DFT results

Ag6 Bi1 Ga1 (Pmm2); DFT-PBEsol; E_form: 0.09 eV per atom
Al5 B1 N6 (P3m1), at 7.5 GPa; MACE-MPA-0 (machine-learned potential); cell volume per atom: 9.6 Å^3/atom